Computed values

crystal & case & method & remark & transition level above valence band of amorphous In2O3 (+2/+1) [eV] & transition level above valence band of amorphous In2O3 (+1/0) [eV] \\
\hline
O vacancy next to 2 substitutional N on 2 neighboring O sites, near the interface of amorphous HfO$_{2}$ on amorphous In$_{2}$O$_{3}$ & 2.0 Å into the a-HfO$_{2}$ from interface 1 & TASK & one site in one model; a metastable level in HSE06; the same calculation in HSE06 missed its lab check & 1.46 & 1.42 \\